Relaxed structures from a DFT study of interstitial H in amorphous In-Ga-Sn-Zn oxide (In:Ga:Sn:Zn = 2:1:1:2)

They can include metastable forms and reference structures, such as a clean host or a free molecule. Learned potentials proposed many of the starting structures, and made any amorphous part.

A periodic cell (Ga10HIn20O85Sn10Zn20, charge +1), relaxed in r2SCAN:
146
Lattice="12.0688 0 0 0 12.0688 0 0 0 12.0688" pbc="T T T"
Ga 9.448 8.531 0.021
O 3.567 8.935 0.046
O 4.698 1.751 0.329
In 0.971 11.916 0.34
O 5.496 4.26 0.392
O 5.515 11.19 0.709
O 2.403 4.179 0.802
O 0.419 1.89 0.864
O 9.489 1.989 0.857
Ga 0.666 8.076 0.883
O 7.583 8.912 0.854
O 10.819 11.72 0.896
O 0.991 9.886 1.081
O 8.974 4.639 1.214
Zn 5.998 7.77 1.244
O 4.047 6.401 1.403
O 2.965 11.685 1.469
O 11.934 6.771 1.92
O 9.933 9.066 1.871
Sn 3.053 9.616 1.891
Zn 1.661 2.875 1.982
Ga 5.311 5.153 2.018
In 10.85 5.005 2.078
Sn 10.89 1.273 2.174
In 5.175 1.817 2.335
In 2.092 5.865 2.335
O 6.773 6.247 2.272
Zn 11.496 10.482 2.409
Zn 8.525 3.244 2.488
O 2.023 7.976 2.46
O 4.969 8.998 2.59
Ga 8.247 9.367 2.574
Zn 5.648 10.846 2.637
O 0.44 0.119 2.78
O 7.564 11.022 2.834
O 7.215 1.911 3.007
O 0.695 4.328 2.968
O 3.009 2.164 3.122
O 10.592 3.046 3.162
O 5.267 3.721 3.17
Zn 10.878 7.869 3.157
In 2.347 0.205 3.641
O 4.792 0.207 3.628
O 9.843 0.406 3.741
O 9.87 6.322 3.655
Ga 8.019 0.454 3.8
O 2.649 10.218 3.796
O 3.352 5.189 3.891
Sn 7.825 6.315 4.032
O 7.657 8.374 3.986
O 11.664 9.387 4.051
O 8.137 4.252 4.27
Ga 3.586 3.419 4.398
Ga 0.016 3.539 4.517
In 1.574 8.629 4.619
Zn 6.511 3.242 4.736
O 0.94 6.633 4.726
In 5.332 8.402 4.667
O 5.993 6.419 4.925
O 0.296 1.821 5.053
Zn 11.211 6.356 5.349
O 7.166 0.4 5.434
Ga 5.22 0.252 5.458
Zn 10.617 1.052 5.475
O 4.846 2.463 5.466
O 3.467 7.791 5.453
O 5.502 10.313 5.531
O 1.981 3.649 5.609
O 2.662 0.415 5.705
O 11.008 4.484 5.705
In 2.59 5.8 5.735
Zn 10.84 9.942 5.748
Zn 7.344 10.51 6.012
O 8.46 6.192 6.091
Sn 9.04 4.147 6.201
O 9.256 2.155 6.327
O 9.01 9.77 6.418
O 11.405 11.639 6.432
O 11.008 7.926 6.456
Sn 1.57 1.862 6.691
O 6.938 3.945 6.71
Zn 8.995 7.877 6.799
O 1.546 9.226 6.755
Zn 2.417 10.968 6.908
In 6.133 5.875 6.97
O 4.139 5.005 7.212
O 4.909 0.539 7.275
O 5.612 7.841 7.45
Zn 8.244 0.993 7.551
In 3.515 8.113 7.558
In 5.081 2.724 7.659
O 1.848 6.625 7.691
O 11.963 2.007 7.889
Sn 0.242 8.146 7.995
O 7.335 11.224 7.955
O 2.905 2.619 8.077
O 1.613 0.14 8.178
O 9.495 4.52 8.222
O 3.755 10.193 8.241
Sn 11.637 12.04 8.392
O 11.156 9.893 8.548
O 6.988 2.055 8.57
Sn 5.471 11.228 8.617
Zn 11.054 3.476 8.717
In 2.551 4.739 8.656
O 8.317 8.129 8.681
In 9.009 10.132 8.722
O 9.668 0.177 8.879
Zn 7.77 3.829 8.866
O 6.999 5.739 9.108
O 11.081 6.915 9.065
Zn 9.138 6.412 9.24
Zn 2.819 1.03 9.485
In 6.27 7.816 9.473
O 0.621 4.499 9.55
O 3.907 7.828 9.662
O 1.176 8.774 9.693
O 5.065 3.247 9.909
O 6.046 9.847 10.016
O 4.856 0.378 10.101
In 2.954 9.671 10.204
O 10.611 2.543 10.52
O 3.401 5.218 10.491
Zn 11.672 9.758 10.489
O 11.844 11.757 10.496
In 6.478 1.88 10.648
In 12.033 6.266 10.746
O 2.356 2.297 10.866
O 7.893 3.628 10.867
O 9.146 10.002 10.932
Zn 6.526 5.127 11.027
O 2.586 11.572 10.963
O 7.788 0.422 11.215
In 9.88 0.507 11.16
In 0.516 3.173 11.245
O 8.967 6.829 11.338
O 5.792 6.998 11.431
Sn 3.828 3.518 11.546
Sn 3.686 6.929 11.509
O 11.298 8.251 11.675
In 7.139 10.586 11.658
Ga 9.519 3.537 11.816
O 1.641 6.883 11.881
O 11.272 4.694 11.99
H 8.838 6.158 12.042
Ga 4.123 12.066 11.971

A periodic cell (Ga10HIn20O85Sn10Zn20, charge +1), relaxed in HSE06:
146
Lattice="12.0688 0 0 0 12.0688 0 0 0 12.0688" pbc="T T T"
Ga 9.458 8.539 0.016
O 3.545 8.931 0.055
O 4.676 1.752 0.356
O 5.516 4.259 0.369
In 0.97 11.901 0.355
O 5.515 11.182 0.683
O 9.507 1.97 0.838
O 7.577 8.923 0.838
O 0.437 1.884 0.853
O 2.504 4.188 0.872
Ga 0.677 8.064 0.872
O 10.841 11.726 0.898
O 0.992 9.874 1.095
O 8.998 4.626 1.195
Zn 6.005 7.765 1.242
O 4.077 6.414 1.397
O 2.971 11.661 1.483
O 11.938 6.766 1.904
O 9.927 9.072 1.859
Sn 3.041 9.604 1.898
Zn 1.674 2.879 1.972
Ga 5.332 5.147 1.986
In 10.869 5.004 2.056
Sn 10.903 1.279 2.16
O 6.779 6.245 2.288
In 5.154 1.831 2.359
In 2.132 5.856 2.353
Zn 11.509 10.488 2.428
Zn 8.538 3.256 2.504
O 2.03 7.956 2.458
O 4.955 9.009 2.595
Ga 8.242 9.37 2.552
Zn 5.649 10.852 2.606
O 0.447 0.136 2.779
O 7.565 11.024 2.812
O 7.204 1.92 2.989
O 0.706 4.337 2.966
O 10.607 3.055 3.123
Zn 10.877 7.87 3.126
O 2.997 2.153 3.152
O 5.243 3.736 3.152
O 4.801 0.206 3.64
O 9.872 6.323 3.63
In 2.344 0.195 3.656
O 9.84 0.44 3.714
Ga 8.018 0.463 3.758
O 2.626 10.207 3.791
O 3.341 5.194 3.937
Sn 7.841 6.331 4.036
O 7.664 8.374 3.96
O 11.662 9.375 4.058
O 8.127 4.266 4.27
Ga 3.556 3.423 4.421
Ga 0.017 3.554 4.512
In 5.311 8.384 4.644
In 1.57 8.624 4.631
Zn 6.48 3.304 4.732
O 0.937 6.644 4.751
O 6.024 6.445 4.949
O 0.267 1.845 5.064
Zn 11.197 6.359 5.346
Ga 5.286 0.165 5.442
O 7.199 0.359 5.404
Zn 10.598 1.064 5.471
O 4.84 2.524 5.482
O 3.467 7.795 5.475
O 5.533 10.271 5.516
O 1.956 3.653 5.626
O 2.586 0.414 5.716
O 10.989 4.484 5.686
In 2.569 5.809 5.761
Zn 10.857 9.932 5.773
Zn 7.374 10.484 6.008
O 8.508 6.198 6.06
Sn 9.032 4.162 6.195
O 9.238 2.175 6.333
O 9.026 9.751 6.441
O 11.374 11.65 6.447
O 11.028 7.918 6.483
Sn 1.54 1.866 6.691
O 6.949 3.985 6.717
Zn 9.018 7.862 6.825
O 1.54 9.223 6.76
Zn 2.395 10.974 6.938
In 6.093 5.873 6.982
O 4.917 0.504 7.231
O 4.111 5.016 7.224
O 5.592 7.819 7.485
Zn 8.244 0.996 7.559
In 5.051 2.688 7.645
In 3.51 8.115 7.577
O 1.852 6.635 7.714
O 11.957 1.999 7.896
Sn 0.254 8.147 8.009
O 7.327 11.217 7.952
O 2.891 2.612 8.066
O 1.588 0.142 8.203
O 9.488 4.528 8.211
O 3.759 10.194 8.256
Sn 11.624 12.037 8.397
O 6.956 2.061 8.543
O 11.15 9.895 8.549
Sn 5.469 11.226 8.614
Zn 11.046 3.483 8.697
In 2.559 4.733 8.677
O 8.322 8.127 8.696
In 9.007 10.13 8.719
Zn 7.748 3.843 8.84
O 9.663 0.167 8.884
O 6.986 5.745 9.11
O 11.11 6.915 9.086
Zn 9.153 6.419 9.259
Zn 2.796 1.042 9.501
O 0.629 4.487 9.547
In 6.272 7.818 9.478
O 3.892 7.843 9.679
O 1.183 8.813 9.681
O 5.042 3.214 9.91
O 6.064 9.849 9.999
O 4.857 0.371 10.09
In 2.954 9.679 10.218
O 10.598 2.537 10.508
O 3.41 5.217 10.504
Zn 11.669 9.759 10.483
O 11.833 11.765 10.498
In 6.479 1.874 10.618
O 7.891 3.61 10.845
In 12.049 6.244 10.752
O 2.349 2.335 10.869
O 9.143 10.004 10.928
Zn 6.534 5.131 11.014
O 2.586 11.579 10.984
O 7.786 0.424 11.203
In 9.877 0.494 11.164
In 0.481 3.131 11.208
O 8.978 6.828 11.352
O 5.785 7.006 11.42
Sn 3.69 6.933 11.509
Sn 3.839 3.52 11.555
In 7.138 10.589 11.639
O 11.306 8.251 11.673
Ga 9.505 3.515 11.808
O 1.648 6.884 11.859
Ga 4.12 0.003 11.985
O 11.298 4.674 11.98
H 8.877 6.152 12.049

A periodic cell (Ga10HIn20O85Sn10Zn20, charge +1), relaxed in r2SCAN:
146
Lattice="12.0688 0 0 0 12.0688 0 0 0 12.0688" pbc="T T T"
O 3.597 8.898 0.026
Zn 6.878 5.138 0.113
O 4.727 1.689 0.278
In 1.003 11.95 0.275
O 2.233 4.175 0.692
O 5.505 11.099 0.683
O 5.274 4.143 0.779
Ga 0.657 8.108 0.822
O 7.58 8.878 0.82
O 0.406 1.897 0.871
O 9.491 2.016 0.868
O 10.833 11.729 0.874
O 0.993 9.915 1.006
O 8.854 4.678 1.166
Zn 5.951 7.78 1.268
O 3.93 6.436 1.42
O 2.963 11.679 1.422
O 9.937 9.072 1.826
O 11.911 6.78 1.854
Sn 3.064 9.609 1.856
Zn 1.636 2.906 2.003
In 10.789 5.031 2.031
Sn 10.897 1.265 2.158
O 6.655 6.111 2.205
In 5.199 1.926 2.27
In 1.957 5.908 2.27
Ga 4.984 5.206 2.406
O 1.958 8.023 2.428
Zn 11.542 10.486 2.367
Zn 8.528 3.232 2.487
Ga 8.244 9.341 2.533
O 4.97 8.996 2.596
Zn 5.631 10.874 2.629
O 0.442 0.132 2.8
O 7.228 1.88 2.896
O 7.555 10.979 2.854
O 0.638 4.351 2.961
O 3.025 2.198 3.072
O 10.556 3.07 3.116
Zn 10.864 7.877 3.122
O 5.318 3.665 3.425
In 2.395 0.215 3.578
O 4.786 0.264 3.573
O 9.852 6.314 3.584
Ga 8.004 0.449 3.747
O 9.831 0.441 3.729
O 3.39 5.163 3.701
O 2.667 10.227 3.758
O 7.641 8.298 3.904
Sn 7.799 6.245 3.969
O 11.664 9.387 4.009
O 8.158 4.211 4.264
Ga 3.63 3.356 4.434
Ga 11.95 3.553 4.465
In 1.579 8.644 4.586
O 0.966 6.617 4.663
In 5.368 8.441 4.699
Zn 6.588 3.06 4.833
O 5.943 6.398 4.823
O 0.279 1.889 5.058
Zn 11.229 6.365 5.321
Ga 5.159 0.318 5.442
O 7.119 0.512 5.369
O 3.472 7.79 5.4
Zn 10.609 1.062 5.472
O 5.52 10.369 5.509
O 4.817 2.351 5.56
O 2.087 3.664 5.57
In 2.637 5.8 5.646
O 2.664 0.424 5.663
O 10.965 4.513 5.705
Zn 10.84 9.964 5.703
O 8.427 6.2 6.033
Zn 7.359 10.651 5.997
O 9.263 2.162 6.348
Sn 8.998 4.155 6.254
O 8.996 9.808 6.34
O 10.993 7.941 6.399
O 11.413 11.653 6.406
Sn 1.592 1.886 6.663
O 6.903 3.906 6.655
Zn 8.949 7.912 6.718
O 1.538 9.239 6.698
In 6.139 5.879 6.886
Zn 2.442 10.965 6.881
O 4.113 5.096 7.155
O 4.909 0.487 7.311
O 5.622 7.867 7.382
In 3.536 8.057 7.534
O 1.837 6.637 7.642
Zn 8.306 1.071 7.665
In 5.11 2.659 7.713
O 11.985 2.018 7.877
Sn 0.248 8.153 7.935
O 7.368 11.285 7.955
O 1.641 0.15 8.139
O 2.908 2.64 8.069
O 3.752 10.132 8.216
O 9.459 4.489 8.265
Sn 11.67 12.049 8.365
O 11.174 9.904 8.509
O 7.046 2.15 8.642
In 2.561 4.759 8.622
O 8.342 8.164 8.617
Sn 5.49 11.138 8.591
Zn 11.045 3.46 8.727
In 9.024 10.139 8.684
O 9.704 0.183 8.881
O 7.062 5.817 8.858
O 11.101 6.908 8.996
Zn 7.643 3.986 9.065
Zn 9.151 6.431 9.118
Zn 2.835 1.021 9.473
In 6.289 7.688 9.479
O 0.629 4.498 9.553
O 1.194 8.753 9.643
O 3.968 7.76 9.663
O 4.993 3.14 9.921
O 6.099 9.749 9.967
O 4.918 0.283 10.094
In 2.98 9.61 10.186
Zn 11.711 9.762 10.442
O 10.608 2.536 10.523
O 3.393 5.176 10.487
O 11.871 11.757 10.467
In 6.457 1.851 10.678
In 12.041 6.282 10.69
O 2.344 2.224 10.897
O 9.156 10.03 10.905
O 2.612 11.526 10.913
O 7.783 3.692 11.037
In 9.89 0.481 11.145
O 7.8 0.413 11.233
O 8.969 6.867 11.248
In 0.552 3.227 11.284
Sn 3.723 6.869 11.51
O 5.842 6.853 11.518
Sn 3.813 3.492 11.558
O 11.298 8.26 11.619
In 7.133 10.56 11.613
Ga 9.514 3.513 11.788
O 1.636 6.897 11.84
H 9.069 6.168 11.919
Ga 4.146 12.013 11.933
O 11.185 4.721 11.961
Ga 9.452 8.555 12.043

A periodic cell (Ga10HIn20O85Sn10Zn20, charge +1), relaxed in HSE06:
146
Lattice="12.0688 0 0 0 12.0688 0 0 0 12.0688" pbc="T T T"
Zn 6.854 5.123 0.045
O 3.579 8.891 0.037
O 4.715 1.691 0.297
In 1.001 11.94 0.277
O 2.24 4.165 0.692
O 5.516 11.108 0.674
O 9.503 2.001 0.846
O 5.273 4.152 0.753
Ga 0.667 8.103 0.809
O 7.577 8.892 0.809
O 0.418 1.887 0.869
O 10.852 11.734 0.867
O 0.993 9.911 1.013
O 8.859 4.671 1.143
Zn 5.968 7.77 1.271
O 3.904 6.413 1.415
O 2.965 11.659 1.43
O 11.925 6.776 1.846
O 9.934 9.078 1.816
Sn 3.053 9.605 1.858
Zn 1.643 2.909 2.009
In 10.784 5.047 2.005
Sn 10.901 1.266 2.136
O 6.634 6.113 2.242
In 5.194 1.899 2.284
In 1.955 5.912 2.313
Ga 4.978 5.19 2.379
O 1.959 8.021 2.426
Zn 11.564 10.493 2.383
Zn 8.518 3.246 2.485
Ga 8.245 9.345 2.517
O 4.954 8.995 2.591
Zn 5.64 10.865 2.618
O 0.44 0.149 2.807
O 7.564 10.98 2.847
O 7.224 1.88 2.88
O 0.627 4.355 2.959
O 3.02 2.178 3.086
O 10.548 3.081 3.068
Zn 10.861 7.88 3.097
O 5.296 3.648 3.404
In 2.388 0.204 3.591
O 4.795 0.253 3.584
O 9.847 6.317 3.558
Ga 8.011 0.455 3.723
O 9.834 0.474 3.707
O 3.397 5.157 3.713
O 2.649 10.22 3.752
O 7.644 8.297 3.878
Sn 7.802 6.261 3.982
O 11.669 9.373 4.015
O 8.148 4.231 4.264
Ga 3.628 3.338 4.439
Ga 11.884 3.558 4.428
In 1.582 8.641 4.597
O 0.989 6.615 4.668
In 5.348 8.434 4.676
Zn 6.569 3.126 4.839
O 5.97 6.431 4.869
O 0.258 1.935 5.066
Zn 11.246 6.368 5.322
Ga 5.226 0.296 5.431
O 7.157 0.473 5.358
O 3.474 7.793 5.42
Zn 10.601 1.077 5.471
O 5.545 10.341 5.483
O 4.847 2.345 5.566
O 2.134 3.657 5.597
O 2.597 0.436 5.67
O 10.94 4.522 5.681
In 2.651 5.798 5.654
Zn 10.857 9.958 5.721
O 8.458 6.206 6.022
Zn 7.374 10.619 5.999
O 9.25 2.185 6.346
Sn 8.991 4.172 6.257
O 11.02 7.932 6.415
O 9.012 9.794 6.355
O 11.389 11.667 6.415
Sn 1.575 1.905 6.656
O 6.914 3.942 6.667
Zn 8.977 7.903 6.74
O 1.53 9.243 6.695
In 6.127 5.889 6.915
Zn 2.434 10.974 6.902
O 4.098 5.132 7.17
O 4.911 0.446 7.287
O 5.607 7.856 7.434
In 3.536 8.05 7.554
Zn 8.303 1.07 7.659
In 5.084 2.604 7.719
O 1.839 6.65 7.655
O 11.987 2.015 7.872
Sn 0.261 8.158 7.944
O 7.359 11.266 7.958
O 2.902 2.639 8.064
O 1.62 0.148 8.153
O 3.756 10.124 8.234
O 9.461 4.491 8.26
Sn 11.661 12.051 8.362
O 11.17 9.909 8.503
O 7.018 2.143 8.62
In 2.571 4.764 8.634
O 8.349 8.166 8.629
Sn 5.489 11.126 8.598
Zn 11.053 3.461 8.734
In 9.026 10.138 8.681
O 9.704 0.182 8.879
O 7.06 5.826 8.877
Zn 7.636 3.983 9.037
O 11.12 6.917 9.009
Zn 9.156 6.439 9.142
Zn 2.79 1.02 9.483
In 6.285 7.692 9.492
O 0.646 4.497 9.564
O 1.199 8.791 9.628
O 3.956 7.764 9.687
O 4.985 3.114 9.928
O 6.108 9.747 9.969
O 4.932 0.27 10.094
In 2.98 9.608 10.2
Zn 11.706 9.766 10.432
O 10.621 2.541 10.527
O 3.408 5.17 10.492
O 11.865 11.764 10.462
In 6.459 1.838 10.659
In 12.046 6.273 10.69
O 2.341 2.238 10.897
O 9.152 10.032 10.9
O 2.618 11.524 10.928
O 7.787 3.674 11.013
In 9.897 0.486 11.142
O 7.807 0.415 11.218
In 0.558 3.232 11.297
O 8.976 6.872 11.268
Sn 3.712 6.864 11.517
O 5.83 6.852 11.52
Sn 3.811 3.486 11.559
O 11.303 8.264 11.618
In 7.135 10.568 11.602
Ga 9.511 3.503 11.781
O 1.633 6.91 11.806
H 9.064 6.175 11.937
Ga 4.148 12.016 11.942
O 11.192 4.723 11.952
Ga 9.46 8.566 12.038

A periodic cell (Ga10HIn20O85Sn10Zn20, charge +1), relaxed in r2SCAN:
146
Lattice="12.0688 0 0 0 12.0688 0 0 0 12.0688" pbc="T T T"
O 3.52 8.945 0.036
O 4.735 1.783 0.325
O 5.635 4.349 0.27
In 0.969 11.891 0.333
O 5.518 11.195 0.704
O 0.447 1.889 0.845
O 7.535 8.894 0.848
O 9.515 2.079 0.878
O 2.652 4.206 0.926
Ga 0.639 8.038 0.859
O 10.779 11.747 0.888
O 0.941 9.854 1.045
O 8.914 4.603 1.349
Zn 5.942 7.784 1.267
H 8.241 5.326 1.411
O 4.149 6.462 1.411
O 2.956 11.678 1.457
O 9.91 9.009 1.821
Zn 1.717 2.882 1.914
Ga 5.365 5.121 1.928
O 11.943 6.747 1.932
Sn 3.033 9.614 1.888
In 10.914 4.981 2.131
Sn 10.918 1.28 2.168
O 6.911 6.168 2.18
In 5.152 1.798 2.347
In 2.167 5.867 2.342
O 2.018 7.964 2.446
Zn 11.438 10.448 2.353
Ga 8.249 9.339 2.542
Zn 8.602 3.104 2.608
O 4.945 9.007 2.611
Zn 5.652 10.84 2.627
O 0.43 0.086 2.742
O 7.569 10.993 2.838
O 7.188 1.87 3.021
O 0.756 4.305 2.962
O 2.997 2.15 3.133
O 10.62 3.062 3.149
O 5.267 3.73 3.118
Zn 10.853 7.859 3.133
In 2.319 0.201 3.645
O 4.771 0.184 3.628
O 9.87 6.295 3.637
O 9.833 0.447 3.728
Ga 8.007 0.419 3.812
O 2.604 10.214 3.785
O 3.365 5.197 3.935
Sn 7.829 6.307 4.046
O 7.636 8.351 3.956
O 11.638 9.383 4.024
O 8.139 4.231 4.272
Ga 3.573 3.425 4.385
Ga 0.126 3.559 4.564
In 1.543 8.622 4.613
Zn 6.484 3.255 4.722
O 0.926 6.623 4.732
In 5.321 8.406 4.695
O 5.981 6.407 4.885
O 0.308 1.799 5.034
O 7.141 0.397 5.432
O 4.82 2.472 5.446
Zn 11.198 6.348 5.364
O 3.442 7.802 5.445
Ga 5.195 0.247 5.459
Zn 10.626 1.05 5.475
O 1.936 3.654 5.608
O 5.478 10.317 5.557
O 2.668 0.4 5.708
O 11.012 4.468 5.69
Zn 10.831 9.946 5.727
In 2.579 5.811 5.756
Zn 7.327 10.523 6.019
O 8.464 6.188 6.068
Sn 9.033 4.133 6.202
O 9.255 2.14 6.316
O 11.005 7.934 6.447
O 9.001 9.786 6.38
O 11.422 11.631 6.429
Sn 1.56 1.834 6.698
O 6.907 3.943 6.676
Zn 8.99 7.885 6.771
O 1.535 9.223 6.767
Zn 2.408 10.965 6.917
In 6.111 5.878 6.957
O 4.116 5.006 7.203
O 4.911 0.566 7.279
O 5.578 7.855 7.398
Zn 8.253 1.015 7.572
In 3.488 8.131 7.552
In 5.089 2.736 7.651
O 1.83 6.623 7.705
O 11.951 1.988 7.888
O 7.329 11.259 7.949
Sn 0.225 8.145 8.006
O 2.879 2.627 8.06
O 1.616 0.145 8.196
O 9.474 4.509 8.196
O 3.745 10.213 8.246
Sn 11.641 12.008 8.399
O 11.131 9.882 8.548
O 7.03 2.104 8.589
O 8.28 8.162 8.605
Sn 5.465 11.246 8.62
Zn 11.015 3.462 8.659
In 2.536 4.733 8.662
In 8.982 10.137 8.708
O 9.671 0.166 8.881
Zn 7.719 3.918 8.889
O 6.969 5.78 9.045
O 11.077 6.891 9.048
Zn 9.123 6.496 9.299
In 6.25 7.834 9.429
Zn 2.849 1.081 9.496
O 0.585 4.485 9.559
O 3.877 7.862 9.646
O 1.126 8.782 9.726
O 5.01 3.167 9.839
O 6.064 9.862 9.993
O 4.872 0.385 10.114
In 2.904 9.696 10.197
O 10.604 2.498 10.478
O 3.39 5.238 10.48
Zn 11.559 9.703 10.521
O 11.83 11.717 10.507
In 6.503 1.933 10.654
In 11.994 6.226 10.751
O 2.385 2.366 10.882
O 7.94 3.692 10.885
O 9.139 9.935 10.919
O 2.586 11.612 10.957
In 9.871 0.488 11.143
O 7.791 0.44 11.238
In 0.479 3.09 11.169
Zn 6.981 5.478 11.229
O 8.739 6.709 11.252
O 5.774 7.104 11.415
Sn 3.921 3.573 11.517
Sn 3.695 6.947 11.489
In 7.146 10.581 11.65
O 11.224 8.131 11.669
Ga 9.554 3.549 11.765
O 1.634 6.832 11.888
Ga 4.139 0.019 11.961
O 11.212 4.616 12.033
Ga 9.308 8.329 11.998

A periodic cell (Ga10HIn20O85Sn10Zn20, charge +1), relaxed in HSE06:
146
Lattice="12.0688 0 0 0 12.0688 0 0 0 12.0688" pbc="T T T"
O 3.5 8.935 0.043
O 4.716 1.781 0.349
O 5.637 4.343 0.253
In 0.969 11.881 0.342
O 5.522 11.188 0.68
O 0.465 1.885 0.84
Ga 0.649 8.029 0.848
O 7.53 8.906 0.832
O 9.532 2.066 0.863
O 2.688 4.205 0.946
O 10.804 11.757 0.886
O 0.943 9.846 1.056
O 8.922 4.594 1.344
Zn 5.95 7.779 1.258
H 8.256 5.313 1.408
O 4.156 6.455 1.399
O 2.962 11.653 1.468
O 9.904 9.017 1.808
Zn 1.73 2.886 1.918
Ga 5.377 5.115 1.905
O 11.946 6.743 1.916
Sn 3.022 9.601 1.89
In 10.923 4.984 2.12
Sn 10.932 1.289 2.155
O 6.911 6.162 2.192
In 5.142 1.813 2.367
In 2.195 5.859 2.355
O 2.024 7.945 2.442
Zn 11.456 10.456 2.369
Ga 8.244 9.338 2.522
Zn 8.61 3.109 2.624
O 4.932 9.011 2.608
Zn 5.651 10.844 2.599
O 0.438 0.104 2.746
O 7.569 10.989 2.823
O 7.183 1.872 3.001
O 0.762 4.315 2.962
O 10.632 3.07 3.114
O 5.255 3.741 3.107
Zn 10.853 7.862 3.102
O 2.994 2.141 3.157
O 4.783 0.186 3.637
O 9.872 6.299 3.614
In 2.322 0.189 3.653
O 9.831 0.477 3.702
Ga 8.008 0.423 3.773
O 2.587 10.202 3.777
O 7.64 8.345 3.929
O 3.354 5.195 3.964
Sn 7.843 6.316 4.048
O 11.64 9.372 4.03
O 8.132 4.243 4.277
Ga 3.546 3.424 4.412
Ga 0.128 3.574 4.564
In 1.542 8.617 4.622
Zn 6.458 3.318 4.727
In 5.303 8.389 4.668
O 0.928 6.633 4.753
O 6.011 6.429 4.913
O 0.283 1.824 5.048
Ga 5.261 0.173 5.444
O 7.174 0.358 5.405
Zn 11.189 6.352 5.362
Zn 10.609 1.063 5.471
O 4.819 2.524 5.465
O 3.445 7.805 5.462
O 5.509 10.277 5.537
O 1.921 3.656 5.62
O 2.598 0.4 5.714
O 10.997 4.471 5.671
Zn 10.848 9.938 5.75
In 2.568 5.82 5.772
O 8.515 6.192 6.04
Zn 7.355 10.499 6.018
Sn 9.029 4.145 6.199
O 9.237 2.158 6.316
O 9.017 9.767 6.4
O 11.393 11.643 6.444
O 11.027 7.929 6.47
Sn 1.534 1.836 6.698
O 6.916 3.981 6.69
Zn 9.012 7.872 6.795
O 1.534 9.219 6.772
Zn 2.391 10.971 6.942
In 6.075 5.877 6.976
O 4.92 0.533 7.24
O 4.088 5.02 7.214
O 5.557 7.835 7.438
Zn 8.255 1.019 7.582
In 5.066 2.703 7.644
In 3.483 8.133 7.568
O 1.831 6.631 7.72
O 11.946 1.981 7.892
O 7.322 11.251 7.947
O 2.866 2.624 8.049
Sn 0.235 8.148 8.018
O 1.594 0.148 8.214
O 9.474 4.505 8.185
O 3.749 10.214 8.26
Sn 11.629 12.008 8.403
O 11.127 9.886 8.547
O 7.002 2.107 8.567
O 8.281 8.165 8.616
Sn 5.463 11.243 8.618
Zn 11.015 3.463 8.661
In 2.538 4.732 8.677
In 8.983 10.137 8.704
O 9.668 0.16 8.888
Zn 7.711 3.927 8.869
O 6.957 5.786 9.053
O 11.097 6.897 9.065
Zn 9.133 6.515 9.324
In 6.252 7.838 9.437
Zn 2.827 1.087 9.507
O 0.594 4.483 9.57
O 3.858 7.871 9.661
O 1.13 8.817 9.713
O 4.996 3.14 9.843
O 6.078 9.864 9.979
O 4.875 0.377 10.104
In 2.904 9.7 10.21
O 10.61 2.495 10.48
O 3.401 5.233 10.487
Zn 11.557 9.706 10.514
O 11.823 11.725 10.507
In 6.508 1.927 10.629
In 11.995 6.216 10.759
O 2.379 2.391 10.88
O 7.944 3.676 10.869
O 9.133 9.936 10.912
O 2.589 11.612 10.976
In 9.875 0.491 11.148
O 7.795 0.443 11.226
In 0.47 3.081 11.166
Zn 6.973 5.472 11.206
O 8.742 6.718 11.263
O 5.761 7.106 11.406
Sn 3.924 3.568 11.52
Sn 3.692 6.946 11.486
In 7.147 10.586 11.631
O 11.23 8.131 11.666
Ga 9.551 3.538 11.763
O 1.634 6.835 11.862
Ga 4.139 0.023 11.971
O 11.212 4.609 12.026
Ga 9.315 8.339 11.994
